According to r2SCAN+rVV10, Y₂Ti₂Si₂H [I4/mmm] has a calculated density of 4.47 g/cm^3, an E_hull (compound itself excluded from the hull) of 32 meV per atom, an E_coh of 5.13 eV/atom and a density of states at the Fermi level of 0.68 per eV per atom.